Crystal & Space group & expt. & Method & Result \\
\hline
tetragonal LaC$_2$ & - & formation enthalpy = -17 kcal/mol (298 K) & the RPA on formation and cohesion (on r²SCAN's orbitals) & RPA formation energy -0.28 eV/atom \\
Sr6Y2Ga4O15 & P2/c & - & DFT-r2SCAN & magnetic moment per atom 0.00 Bohr magnetons per atom \\
Ca2GeSiN4 & I-42m & - & DFT-r2SCAN & ΔH$_f$ -0.77 eV/atom \\
Ba$_2$Ca(BO$_3$)$_2$ & C2/m & - & DFT-r2SCAN & shear elastic modulus 38 GPa; Young's modulus 99 GPa \\
Al2VTe4 & P-3m1 & - & r²SCAN+rVV10 & ΔH$_f$ -0.56 eV/atom \\
BiInO$_4$ & Cmmm & - & DFT-r2SCAN & volume 13.4 Å3/atom \\
(014)-oriented Ti$_4$Ge$_3$Si surface & P2$_1$/m & - & DFT-r2SCAN & surface energy γ 1.23 J m⁻² \\
WOsBe & Ima2 & - & DFT-r2SCAN & volume 12.3 Å3/atom \\
A15 V$_3$Pd & - & - & DFT-r2SCAN & largest local moment 0.91 Bohr magnetons; magnetisation μ$_{0M}$ 0.00 T; spin polarization ratio at the Fermi energy (absolute value) 0.00 %; energy change from FM to the most stable non-FM ordering -36 meV per magnetic atom \\
(011)-oriented orthorhombic PtSi surface & Pnma & PtSi (Pnma): work function = 4.97 eV & DFT-r2SCAN & work function Φ 4.97 eV \\
B-type Y$_2$O$_3$ & - & - & G0W0 with the Bethe-Salpeter equation (from r²SCAN) & lowest G₀W₀-BSE excitation energy at Q = 0 5.71 eV; calculated exciton binding energy E$_b$ accounted for in the optical band gap 0.75 eV \\
Al2SiTe & I-42d & - & r²SCAN+rVV10 & ΔH$_f$ -0.18 eV/atom \\
Y$_{12}$Co$_6$Ge & Im$\bar{3}$ & - & DFT-r2SCAN & magnetic moment per atom 0.03 Bohr magnetons per atom \\
SrIr$_2$O$_6$ & P$\bar{3}$1m & - & DFT-r2SCAN & calculated smallest direct band-gap energy E$_g$,dir 0.44 eV; calculated band gap with SOC 0.13 eV \\
CaHfGeO$_5$ & C2/c & - & DFT-r2SCAN & magnetic moment per atom 0.00 Bohr magnetons per atom \\
(100)-oriented NiPt$_4$ surface & I4/m & - & DFT-r2SCAN & work function Φ 5.17 eV \\